Within HSE, RaBe2As2 (space group I4/mmm) is found to have a computed direct gap E_g^dir of 1.05 eV and a computed band gap in the presence of spin-orbit coupling of 0.71 eV. Within HSE, tetragonal TaO5As (space group P41212, tetragonal) is found to have a computed direct gap E_g^dir of 5.10 eV. Within r²SCAN, Mg3Sc6Zr2Te14Se2 (space group R3m) is found to have a computed direct gap E_g^dir of 0.53 eV. When Mg2SiO4 (forsterite, Pnma) is measured, the band gap is 8.7 eV (300 K, normal-incidence specular reflectance) and the density is 3.222 g/cm³ (298 K, specific gravity). Within HSE, orthorhombic dimagnesium silicate (Mg2SiO4) (space group Imma, orthorhombic) is found to have a computed direct gap E_g^dir of 6.60 eV, a density of 3.49 g/cc and an energy relative to the most stable decomposition products of 52 meV per atom. Within HSE, MgWN2 (space group P63/mmc) is found to have a computed direct gap E_g^dir of 2.45 eV, a computed band gap in the presence of spin-orbit coupling of 1.54 eV, a density of 10.23 g/cc and an energy relative to the most stable decomposition products of -226 meV per atom. Cs2PbSnTe4 (space group P-1) was studied in HSE, where its computed direct gap E_g^dir equals 1.88 eV. Within HSE, AgCuSiS3 (space group Cc) is found to have a computed direct gap E_g^dir of 2.61 eV, a computed band gap in the presence of spin-orbit coupling of 2.60 eV, a density of 4.19 g/cc and an energy relative to the most stable decomposition products of 11 meV per atom. Within HSE, Sr5Co2N4 (space group P4/ncc) is found to have a computed direct gap E_g^dir of 1.45 eV.